Calculated properties

Calculations on an O atom (bonded to 2 In and 1 Ga; 3.36 Å from the defect) at an O vacancy holding two H (charge 0; as two H on metals; the missing O was bonded to 2 In and 2 Zn; nearest metals In at 2.0 Å, Zn at 2.2 Å, In at 2.3 Å, Zn at 2.5 Å and Zn at 3.5 Å) in amorphous InGaZnO4 of low density (5.53 g/cm³) with r²SCAN (remark: such values missed their lab check; a learned potential made the glass) yield a C_Q(¹⁷O) of 3.87 MHz and a quadrupolar asymmetry parameter ηQ of 0.25.

Calculations on gaseous NbF3(NHMe) (name: trifluoro(methylamido)niobium) with ωB97M-V//ωB97X-D3(BJ) (remark: not checked against measurements) yield an EA (adiabatic) of 1.04 eV.

With LAK ΔSCF on r2SCAN geometries, we obtain for a metal with a share of the trapped electrons at an O vacancy holding one H (charge -1; with two electrons trapped on metals) in amorphous oxide of In and Zn in the atomic ratio 1:5 (remark: not checked against measurements; a learned potential made the glass; without the cell's charged background, about 0.2 eV higher per unit of positive charge; most sites may ionize in a larger cell; most sites are probably less stable than at charge +1) a Zn 2p core-level shift (CLS) averaged over 6 Zn sites and referenced to the mean Zn binding energy in the defect-free film of 0.16 eV, a lowest Zn 2p binding energy shift among 6 Zn sites with respect to the Zn average in the defect-free film of -0.24 eV and a Zn 2p chemical shift with respect to the average Zn 2p binding energy in the defect-free film, highest of 6 sites where that atom is zinc of 0.56 eV.

With rev-vdW-DF2, we obtain for SiCl₂F₂* → SiClF₂* + Cl* on the Si-terminated C54-TiSi₂(111) surface (remark: not checked against measurements) a ΔrE for separately adsorbed species of -0.55 eV.

Calculations on HfCl4 adsorbed on amorphous Si₃N₄ slab terminated by F (4.3 per nm²) and NH (4.3 per nm²) (simulation cell cross-section 1.16 nm²) with r2SCAN+rVV10 (remark: one patch of a glass that a learned potential made; the slab has a lower form) yield a μ_cell(after adsorption) − μ_cell(before adsorption), positive for the positive end outward of -0.77 e Å, a ZPE correction to the adsorption energy of 0.03 eV and a ΔS_ads^harm at 250 °C, 1 bar of -171 J/(mol K).

Calculations on a substitutional Cu impurity in diamond cubic Si (most stable configuration of each charge state) with r²SCAN (remark: the spin is unsure) yield a relaxation volume ΔV_rel of the +1 charge state, Fermi energy at the valence band edge of -3.4 Å^3, a relaxation volume in charge state +1 with the Fermi level at the conduction band minimum of -6.2 Å^3, a minimum dE_f/dε over defect orientations for biaxial tensile strain in the (001) plane, q = +1, EF at the VBM of -53 meV/%, a (dE_f/dε_∥)_max over orientations, (001) biaxial strain, tension positive, q = +1, EF = E_VBM of 183 meV/%, a minimum ∂E_form/∂ε over orientations, uniaxial tension along [110] with lateral relaxation, charge state +1, Fermi level at Ev of -25 meV/% and a max ∂E_form/∂ε for [110] uniaxial stress, tension positive, maximum taken over orientations, charge state q = +1, εF = VBM of 86 meV/%.

Calculations on Sc-doped, O-deficient tetragonal Hf₀.₅Zr₀.₅O₂ (P42/nmc) with Sc on 6.25% of cation sites and compensating vacancies on 1.56% of O sites (Hf₁₅Zr₁₅Sc₂O₆₃ SQS supercell, one configuration, matched to the polar phase's (001) plane at -2% biaxial strain, own lowest-energy orientation) with r2SCAN+rVV10 (remark: this method missed its lab check) yield a ΔE relative to the polar Pca2_1 film of 24.5 meV per formula unit.

Calculations on the reaction [C6H5N]H* + Mo(NMe2)4 → [C6H5N]Mo(NMe2)3* + HNMe2 (Mo(NMe2)4 = tetrakis(dimethylamido)molybdenum) at a full inhibitor layer of aniline (bound by aniline + OH* → C6H6N* + H2O; 4.5 per nm²) on OH-terminated amorphous Al₂O₃ (7.2 OH nm⁻²) (simulation cell cross-section 1.11 nm²) with HSE06-D3(BJ)//r2SCAN+rVV10 (remark: not checked against measurements; from a constrained structure, not a true saddle; one patch of a glass that a learned potential made; the slab has a lower form) yield a transition-state energy referenced to the reactants at infinite separation of 5.91 eV and an activation barrier from the adsorbed state of 6.62 eV.

With r²SCAN, we obtain for the calcium fluoride CaF₂ [Fm3̄m, cubic] (fluorite, sheared on the (001) plane in the [100] direction, all other stresses relaxed to zero) (remark: on a k-mesh that may miss the band edges; past the first instability in r2SCAN) a calculated energy gap Eg at a shearing strain of 45.5% of 6.92 eV and a calculated energy gap Eg at a shearing strain of 49% of 6.75 eV.

Calculations on the fragmentation of an isolated RuH₂(PF₃)₃ molecule into RuH₂(PF₃)₂⁻ and PF₃ upon electron attachment with PBE0-D3(BJ)//ωB97X-D3(BJ) (remark: not checked against measurements) yield a thermochemical threshold Eth(0 K) of -0.13 eV.

Calculations on a 5-layer stack of MoS2 in AbA BcB CbC BcB CbC stacking (sites lettered from the bottom, anions in capitals) with LDA (remark: not checked against measurements) yield a site-averaged electrostatic potential difference φ_2 − φ_1 (layers indexed bottom to top) of -68.6 mV, a site-averaged electrostatic potential difference φ_3 − φ_2 (layers indexed bottom to top) of -2.6 mV, a site-averaged electrostatic potential difference φ_4 − φ_3 (layers indexed bottom to top) of 0.0 mV and a site-averaged electrostatic potential difference φ_5 − φ_4 (layers indexed bottom to top) of -12.9 mV.

With PBEsol + a Boltzmann size-effect model, we obtain for intermetallic LuCd₂ [P6/mmm, hexagonal] (monocrystalline with (101̄1) top facet, current flow along [1̄21̄0], zero surface specularity) (remark: not checked against measurements; its bulk resistivity comes from a calculation that missed its lab check; the phonons aren't converged; the lattice has imaginary phonons at 295 K in one or more functionals) a resistivity of a 5 nm wide square wire at 295 K of 38.9 μΩ cm, a resistivity of a 10 nm wide square wire at 295 K of 28.5 μΩ cm and a resistivity of a 20 nm wide square wire at 295 K of 23.1 μΩ cm.

With DD-r2SCAN, we obtain for Ga at the Sn position in rutile O₂Sn [P4₂/mnm, tetragonal] (most stable configuration of each charge state) (remark: not checked against measurements) a lowest eigenvalue of the elastic dipole tensor in charge state -1, with the Fermi level at the VBM (positive for lattice expansion) of -8.6 eV, an intermediate principal value of the elastic dipole tensor (positive = expansive) for charge state -1, Fermi level at the VBM of -5.7 eV and a largest principal elastic dipole component, q = -1, Fermi level referenced to and set at the VBM (positive sign for lattice dilation) of -4.1 eV.

Calculations on CH₃CH₂CH₂CH₃_ads on iridium (211) with rev-vdW-DF2 (remark: this method missed its lab check on binding energies) yield an adsorption Gibbs free energy ΔG_ads(T, p) at T = 200 °C and p = 10 Pa, harmonic approximation of 0.40 eV, an adsorption Gibbs free energy ΔG_ads(T, p) at T = 300 °C and p = 10 Pa, harmonic approximation of 0.63 eV and an adsorption Gibbs free energy ΔG_ads(T, p) at T = 400 °C and p = 10 Pa, harmonic approximation of 0.86 eV.

With RPBE//rev-vdW-DF2, we obtain for the ALD surface step Si₂H₆* + Cl* → SiH₃SiH₂* + HCl* on the Ni-terminated δ-Ni₂Si(100) slab (b < a < c convention) (remark: not checked against measurements; a bond is so stretched that an adsorbate may be little more than its pieces) a ΔrE for separately adsorbed species of 0.85 eV.

With transition-state theory on r2SCAN+rVV10, we obtain for the reaction Si-CH3 + H2O → Si-OH + CH4 of one molecule with one Si-CH3 bond in organosilicate glass (SiCOH) with two methyl groups to three Si (modelled as Si27C18O45H54) (at one 1.84 Å bond picked for a low product, with the attacked Si bonded to 3 O and 1 C, and the leaving C to 3 H and 1 Si at angles of 107°, 112° and 113° to the bond) (remark: not checked against measurements; the glass is a bond-switching model; may be several orders of magnitude too high; no tunnelling or back reaction) a log10 rate coefficient (s⁻¹, molecule already at the bond, 25 °C) of -22.1 and a lg r at 25 °C (reaction frequency r per bond in s⁻¹, gas uptake equilibrated at 1 bar) of -26.2.